* ordered Ge₀.₂Si₀.₈C (P2₁): HSE06 calculated Eg 3.2 eV
* Ni₆GaGe₂Sb(0 1 0) surface (Pmc2₁), slab: large: RPBE adsorption energy of atomic hydrogen at the GGA-RPBE level -0.40 eV, adsorption energy of atomic chlorine at the GGA-RPBE level -0.59 eV, DFT-RPBE ΔΔE_ads(H − Cl) 0.18 eV